We ran r2SCAN+rVV10 on rev-vdW-DF2 geometries on an ordered monolayer of the phosphonic acid C18H39O3P (R-PO(OH)2 → RPO3* + H2, R = octadecyl) on bare Mo(110) (remark: not checked against measurements; a small difference, which magnifies errors) and found that its reaction energy per added molecule (on going from 3.58 to 4.09 per nm², negative if favourable) is -4.2 eV and its reaction energy per added molecule (on going from 4.09 to 4.77 per nm², negative if favourable) is -4.5 eV.
We ran transition-state theory on r2SCAN+rVV10 on the etch step (*O)2Si(OH)2 + HF(g) → (*O)2SiF(OH) + H2O(g) (HF replacing OH, with a neighbouring group of the surface as the proton's relay) on a-SiO₂ surface, OH coverage 4.1 nm⁻² (at a site where one Si atom starts bonded to O at 1.60, O at 1.63, O at 1.64, O at 1.64 Å, 1.45 nm² cell) (remark: this method missed its lab check on barriers; one patch of a glass that a learned potential made; one site of one small amorphous model; the surface is metastable, as it has a lower form) and found that its log10 of the rate of crossing the barrier in s⁻¹ (from the gas at 1 Torr, per free site, 250 °C) is 1.4, its log10 of the rate of crossing the barrier in s⁻¹ (from the gas at 1 Torr, per free site, 600 °C) is 1.5, its log10 of the rate constant of crossing the barrier in s⁻¹ (from the adsorbed state, 25 °C) is -1.5, its log10 of the rate constant of crossing the barrier in s⁻¹ (from the adsorbed state, 250 °C) is 3.9 and its log10 of the rate constant of crossing the barrier in s⁻¹ (from the adsorbed state, 600 °C) is 6.8.
We ran DFT-HSE06 on oxygen-vacancy–hydrogen complex near the interface of an amorphous Al₂O₃ film on amorphous InGaZnO₄ (2.0 Å into the amorphous Al2O3 from interface 1) (remark: one site in one model; a lower structure may be missing; the passivant doesn't stay bonded at the defect; binding against interstitial H probably comes from the glass's unlike sites, not an attraction; includes a wider rearrangement of the stack; its depth differs with its charge; not checked against measurements) and found that its binding energy (positive if bound) relative to interstitial H 5.2 Å into the amorphous Al2O3 (Fermi level at mid-gap of amorphous InGaZnO4) is 1.55 eV.
We ran LAK on r2SCAN geometries on an H atom (of a hydroxyl; nearest O at 0.984 and 1.83 Å; its O has In at 2.14 Å (which has 5 O), In at 2.16 Å (5 O), Zn at 2.26 Å (5 O)) at interstitial H (charge +1; as a hydroxyl; nearest metals In at 2.6 Å, Zn at 2.6 Å, Ga at 2.7 Å, In at 2.8 Å and Zn at 2.8 Å) in amorphous InGaZnO₄ with a low mass density of 5.24 g cm⁻³ (remark: such values missed their lab check, which had only other elements; a learned potential made the glass) and found that its quadrupole coupling C_Q of ²H is 0.239 MHz and its field-gradient asymmetry η is 0.03.
We ran HSE06-D3(BJ)//r2SCAN+rVV10 on the reaction Al* + 3 F* + 2 H(Me2amd)(g) → Al vacancy + AlF(Me2amd)2(g) + 2 HF(g) (Me2amd = N,N'-dimethylacetamidinate) at a top Al atom (originally bonded to 2 O and 2 F) on amorphous-phase Al₂O₃, θ(F) = 7.2 nm⁻² (1.11 nm² cell) (remark: r2SCAN+rVV10 missed its lab check on which materials etch; one patch of a glass that a learned potential made; the surface is metastable, as it has a lower form) and found that its overall reaction energy per atom removed is 3.28 eV.
When acetic acid adsorbed on amorphous HfO2 with 6.7 OH per nm² (coverage 0.84 per nm², intact) is calculated with r2SCAN+rVV10 (remark: one small patch, and a learned potential made the glass), the shortest bond from adsorbate O to surface Hf is 2.34 Å, the shortest hydrogen bond (O-H···O, from the adsorbate's H to the acceptor) is 1.51 Å, the largest change in O-H bond length on adsorption is 0.067 Å, the largest change in C-O bond length on adsorption is -0.052 Å and the largest change in C-H bond length on adsorption is 0.006 Å.
When gaseous NbMe⁺ (quartet, cation of: methylniobium) is calculated with PBE0-D3(BJ)//ωB97X-D3(BJ) (remark: the doublet is spin-contaminated, so the true gap may differ much), the electronic energy of the doublet relative to the quartet is 0.60 eV.
When wurtzite Al0.67Sc0.33N with B on 8.33% of the cation sites ((0001) film at -1% biaxial strain, one quasi-random Al28Sc16B4N48 cell, uniform polarization reversal through the layered hexagonal structure) is calculated with r2SCAN+rVV10 (remark: this method missed its lab check; real films switch at far lower fields), the intrinsic coercive field from the path's steepest slope (forward) is 22.4 MV/cm and the intrinsic coercive field from the path's steepest slope (backward) is 38.3 MV/cm.
When the As_{Si}–Zn_{Si} pair in diamond cubic silicon (space group No. 227) (charge +1, spin 1, about C3v symmetry, nucleus: Si with 4 Si at 2.36 to 2.37 Å, 5.94 Å from the atom with the most spin, mean of 6 alike) is calculated with DD-PBE0 on HSE06 geometries (remark: the ground state is unsure; probably depends on the cell's size), the net spin on the atom (in its Voronoi cell) is 0.030 electrons.
When wurtzite-structure Al₀.₇₅Sc₀.₂₅N containing 8.33 at.% calcium and 8.33 at.% hafnium relative to total cations (stress-free, one quasi-random Al28Sc12Hf4Ca4N48 cell) is calculated with DFT-HSE06, the longitudinal sound speed along c at open circuit is 7.74 km/s.
When a wurtzite AlN(0001) film sandwiched between two Pt(111) electrodes under short-circuit boundary conditions (16 cation planes thick, fcc Pt strained to fit the film, abrupt single-domain model) is calculated with LDA on r2SCAN+rVV10 geometries (remark: the same calculation in HSE06 missed its lab check; an electrode reconstructed), the electron barrier (interface that the polarization points away from) is 3.09 eV, the electron barrier (interface that the polarization points toward) is 3.04 eV, the hole barrier (interface that the polarization points away from) is 1.23 eV and the hole barrier (interface that the polarization points toward) is 1.28 eV.
When the initial uptake of MoCl5 with no inhibitor on disordered RuO2 layer on Ru(0001), with 3.8 OH per nm² (a model of ruthenium's native oxide) versus amorphous SiO2 with 4.1 OH per nm² (precursor at 10 Pa) is calculated with transition-state theory on optB88-vdW//r2SCAN+rVV10 (no better than guessing on published processes) (remark: r2SCAN+rVV10 missed its lab check on sticking probabilities; first steps on ideal surfaces, not a film's selectivity; one patch of a glass that a learned potential made; the limits are for a further step that takes 1 s or no time; the slab has a lower form; this approach missed its lab check on selectivity; uptake on SiO2 may be too low; uptake on oxidised Ru may be too high), the lower limit of log10 of the uptake rate on oxidised Ru over that on SiO2 (400 °C) is -0.8, the lower limit of log10 of the uptake rate on oxidised Ru over that on SiO2 (550 °C) is -3.3, the upper limit of log10 of the uptake rate on oxidised Ru over that on SiO2 (400 °C) is 0.4 and the upper limit of log10 of the uptake rate on oxidised Ru over that on SiO2 (550 °C) is 1.0.
We ran r2SCAN+rVV10 on 4-atom Ru cluster on the Rh(111) surface (lowest form found, unreacted with the surface) (remark: this method missed its lab check; the slab's magnetism may be an artefact) and found that its binding energy per atom against isolated adatoms (positive if bound) is 0.70 eV, its energy to detach one atom as an isolated adatom is 1.25 eV, its energy per atom relative to the bulk metal is 1.38 eV, its binding energy per atom against free atoms (positive if bound) is 5.29 eV and its energy to split into adsorbed clusters of 2 and 2 atoms is 1.74 eV.
We ran r2SCAN on HSE06 geometries on the V_{Hf}–V_{O} pair in hafnium silicate (space group No. 141) (charge -3, spin 1/2, about Cs symmetry, nucleus: O with 1 Si at 1.63 Å and 2 Hf at 2.19 to 2.28 Å, 1.63 Å from the atom with the most spin) (remark: in a test radical the isotropic part was over 25% off the all-electron value) and found that its isotropic ¹⁷O hyperfine coupling a is -82.2 MHz and its axial ¹⁷O hyperfine coupling b (A∥ = a + 2b) is -15.1 MHz.
When vacancy-mediated Cu diffusion in niobium nitride (space group No. 187) (on Nb's site, paired with a vacancy of Nb) is calculated with optB86b-vdW on r2SCAN geometries (remark: not checked against measurements), the solute-vacancy binding energy (positive if they attract) is 0.39 eV.
We ran transition-state theory on r2SCAN+rVV10 on the reaction Mo(CO)6 → Mo(CO)5* + CO* (dissociative adsorption) on clean Al(111) (1.10 nm² cell) (remark: this method missed its lab check on barriers) and found that its log10 of the rate constant of crossing the barrier in s⁻¹ (from the adsorbed state, 300 °C) is 5.4 and its log10 of the rate constant of crossing the barrier in s⁻¹ (from the adsorbed state, 400 °C) is 6.4.